DFT results

α-quartz SiO2 in #154, native oxygen interstitial next to a hydrogen interstitial, charge +1, atom: O with 1 H at 1.00 Å and 1 O at 1.46 Å, part of the defect by r2SCAN meta-GGA → ground-state Bader charge of O -0.61 e